DFT results

Calculations on Ca4As2S (space group I-42d, tetragonal) with phonons at Γ and the response to a field (r2SCAN+rVV10) yield a static relative permittivity supplied to AMSET of 18.4 and an effective energy of the polar optical phonons of 30 meV.
Calculations on Ga4Se3S (space group P63mc) with phonons at Γ and the response to a field (r2SCAN+rVV10) yield a static relative permittivity supplied to AMSET of 8.7 and an effective energy of the polar optical phonons of 34 meV.
Calculations on SrY2O4 (strontium yttrium oxide) (space group Pnma, orthorhombic) with phonons at Γ and the response to a field (r2SCAN) yield a static relative permittivity supplied to AMSET of 18.7 and an effective energy of the polar optical phonons of 62 meV.
With phonons at Γ and the response to a field (r2SCAN+rVV10), we obtain for Bi3SbTe6 (space group R-3m, rhombohedral) a static relative permittivity supplied to AMSET of 88.6 and an effective energy of the polar optical phonons of 16 meV.